First-principles data

| Compound | Symmetry | System | Theory | Remark | Result | lab value |
|---|---|---|---|---|---|---|
| Br2LiRb | P4/nmm | - | HISS | - | electron effective mass m* 0.38 m_e | - |
| BiO6Sn2Ta | R3 | - | HSE06 | - | theoretical largest gap near E_F 2.906 eV; theoretical highest occupied to lowest unoccupied eigenvalue gap 2.906 eV | - |
| PS4Sc | - | sheet | LDA | - | CBM depth below vacuum 4.8 eV | - |
| (10-10) AlBa2 surface | P-62m | 22.7 Å thick film | HSE06 | - | electronic density of states near the Fermi level (within about 0.2 eV) 0.896 states/eV per atom | - |
| CdCl5Cs3 | I4/mcm | Li on the Cd site (LiCd), site fraction 1/4 | SevenNet-0 (machine-learned potential) | - | ΔE_sub -0.5 eV | - |
| Cd2CsP2Rb | P-3m1 | neutral Rb-site vacancy (VRb), calculated in a cell of 24 atoms | HSE06 | - | theoretical largest gap near E_F 1.046 eV; theoretical highest occupied to lowest unoccupied eigenvalue gap 0.000 eV | - |
| (100) AlTaY surface | P4/nmm | 8.1 Å thick film | vdW-DF | doubtful: it includes the strain energy of another functional's geometry | surface formation energy 1.6 J m-2 | - |
| BiSe4Tl5 | C2/m | - | PBEsol | - | formation energy from the elements -0.3 eV per atom | - |
| SrO2 | Cmcm | - | GW (G0W0 from r2SCAN) | - | theoretical lowest direct bandgap 5.653 eV | - |
| delta-Al3Ni2 | - | - | r2SCAN+rVV10 | - | formation energy from the elements -0.6 eV per atom | formation enthalpy -282.6 kJ/mol, or -0.5858 eV/atom (δ) |
| (100) CaSi4Sr surface | I-4m2 | 8.6 Å thick film | HSE06 | - | electron work function 3.2 eV | - |
| In2PSb | P-3m1 | - | r²SCAN | - | a-axis length 4.003 Å; unit-cell parameter c 21.08 Å | - |
| HfTa3V4C8 | Pm | W substituting for V (site 2 of 4), 1 in 8 | PET-OMat-S (machine-learned potential) | - | ΔE_sub 1.0 eV | - |
| AsIn2P | Pmm2 | neutral In-site vacancy (VIn) (site 2 of 5), vs. pure elements, 32 atoms/cell | N12 | doubtful | formation energy 4.2 eV | - |
| Al12Ga3Zn | P4/mmm | neutral Al-site vacancy (VAl) (site 4 of 5), calculated in a cell of 32 atoms | PBEsol | - | electronic density of states near the Fermi level (within about 0.4 eV) 0.409 states/eV per atom | - |
| PdNi2P | - | (010) film, about 8 Å thick (on the ordered crystal's own axes), with Li for the outermost Pd | r²SCAN | - | electronic density of states near the Fermi level (within about 0.2 eV) 0.430 states/eV per atom | - |
| NbNi2Te2Se | P21/m | sheet, 1 layer | HSE03+SOC | - | theoretical bandgap 0.0 eV | - |
| LaRhSn5 | P4/mmm | neutral Sn-site vacancy (VSn) (12-fold site), vs. pure elements, 28 atoms/cell | HSE06 | doubtful: it includes the strain energy of another functional's geometry | formation energy 0.3 eV | - |
| (110) AuInLa surface | Pnma | 8.1 Å thick film | HSE06 | - | electronic density of states near the Fermi level (within about 0.2 eV) 0.396 states/eV per atom | - |
| BaMnP2Rh | I-4m2 | Co on the Mn site (CoMn), site fraction 1/5 | r²SCAN | - | ΔE_sub -0.5 eV | - |
| (001) perovskite CrInO3 surface | - | 7.7 Å thick film | LDA+U | not the ground state | CBM depth below vacuum 4.8 eV | - |
| YPt2Sn | - | (10-10) film, about 12 Å thick, with Ni for the outermost Pt | PBEsol | - | electron work function 3.5 eV | - |
| Mg4SSe3TeZn | P1 | - | r2SCAN+rVV10 | - | volume 26 Å^3/atom | - |
| SnZr3 | - | (001) film, t ≈ 10 Å, outermost Sn atoms replaced with Ge | HSE06 | - | theoretical bandgap 0.0 eV | - |
| (101) AlCuSe2 surface | P4_2/m | 12.5 Å thick film | PBEsol+D3(BJ) | - | ionization energy 5.7 eV | - |
| Co3La4NiO10 | P-1 | - | HSE06 | - | theoretical bandgap 2.7 eV | - |
| epsilon-CoSi | - | Be on the Si site (BeSi), dopant: Be, 25% | HSE06 | - | theoretical highest occupied to lowest unoccupied eigenvalue gap 0.000 eV; net magnetic moment of the simulation cell (spin only) 2 μB; largest atomic spin magnetic moment 0.721 μB | - |
| (111) MgPt3 surface | Pm-3m | 9.0 Å thick film | r²SCAN | doubtful | electronic density of states near the Fermi level (within about 0.2 eV) 0.846 states/eV per atom | - |
| BaHgS4Sn | Ama2 | K on the Ba site (KBa), site fraction 1/4 | OFR2 | doubtful: it includes the strain energy of another functional's geometry | ΔE_sub 3.6 eV | - |
| GaIn3N4 | P3m1 | C on the N site (CN) (site 2 of 4), site fraction 1/16 | PBEsol | doubtful: it includes the strain energy of another functional's geometry | ΔE_sub 3.2 eV | - |
| TiWN2 | P3m1 | (11-20) surface, 4.6 Å film | r²SCAN | - | electron work function 3.5 eV | - |
| (10-10) Cd6SSe5 surface | P31m | 12.8 Å thick film | SevenNet-0+D3(BJ) (machine-learned potential) | - | surface formation energy 0.4 J m-2 | - |